Computed values

non-crystalline InGaZnO4, Zn atom (neighbours O at 1.97, 2.05, 2.12 and 2.15 Å; H at 1.70 Å; nearest metal Ga at 2.87 Å; 1.7 Å from the defect) at interstitial H (charge -1; as H on metal; nearest metals Zn at 1.7 Å, Ga at 1.9 Å, In at 3.0 Å, In at 3.3 Å and Zn at 3.4 Å) / LAK ΔSCF on r²SCAN geometries (remark: not checked against measurements; a learned potential made the glass; usually not the lowest form at this charge; without the cell's charged background, about 0.2 eV higher per unit of positive charge) / core-level Zn 2p binding-energy shift (relative to its element's mean in the defect-free film) -0.41 eV
amorphous SiO2 with 4.1×10¹⁴ OH/cm², reaction O-H* + HfCp(OMe)3 → O-Hf(C5H5)(OMe)2* + MeOH (HfCp(OMe)3 = (cyclopentadienyl)trimethoxohafnium) at a full inhibitor layer of acetic acid (bound by AcOH + OH* → C2H3O2* + H2O; 3.4 per nm²), less one molecule per cell,, surface cell area 1.45 nm², p = 10 Pa / transition-state theory on HSE06-D3(BJ)//r²SCAN+rVV10 (remark: not checked against measurements; one patch of a glass that a learned potential made; the slab has a lower form; with estimated vibrations) / Arrhenius activation energy of the reaction from the adsorbed state (250 °C) 0.40 eV / log10 of the rate constant of the reaction from the adsorbed state in s⁻¹ (250 °C) 9.3 / log10 of the reverse rate constant in s⁻¹ (250 °C) 7.5 / log10 of the reaction probability per collision (250 °C) -3.1
O-vacancy defect near the interface between Si4O5N2 and Si(001), 0.3 Å into the amorphous Si4O5N2 from interface 1, total charge 0, reaction: Si-Si + H2O → Si-OH + H-Si / RPBE (remark: one path at one site in one model; an end point may not be fully relaxed; more than one step, with one saddle converged; not checked against measurements) / energy of the transition state relative to the neutral site alone and H2O in the gas 2.25 eV
monoclinic hafnium dioxide (P2_1/c, monoclinic), point defect Ag_i, net magnetization 1 μB (q = 0), 0 μB (q = -1) / HISS (remark: one charge is never the lowest (negative U); one vibration describes it poorly; the host also self-traps holes; such values missed their lab check) / emission width at 0 K (hole capture at charge -1) 0.48 eV
elemental silicon (Si), H_i-C_i, charge 0, C1 symmetry, local vibrational mode: the highest of 7, mainly a stretch of C-H / r2SCAN / share of the mode's kinetic energy (on the defect's H) 0.93 / share of the mode's kinetic energy (on the defect's C) 0.07 / angle of the motion from a ⟨110⟩ direction (for the defect's H) 3 degrees
pristine molybdenum (110) substrate, surface Mo atom (bonded to 10 Mo, and to Ta of the adsorbate; 0.1 Å above the adsorbate-free surface's top heavy atom) beside reacted Ta(NMe2)5 (split into C8H24N4Ta (on Mo) and C2H6N (on Mo)), at a coverage of 0.89/nm² / r²SCAN+rVV10 (remark: other products may be lower) / shortest bond length Mo-Mo 2.61 Å / longest bond length Mo-Mo 3.13 Å / bond length Mo-Ta (to the adsorbate) 2.87 Å